DFT results

- rhombohedral MgCd$_{4}$S$_{3}$Se$_{2}$ (R3m), (11$\bar{2}$0) surface, 6.3 Å film: GGA-PBEsol ionization energy 5.79 eV
- Ba2ThCu2Se5 (C2/m), (010) surface, 4.2 Å film: HSEsol ionization energy 5.19 eV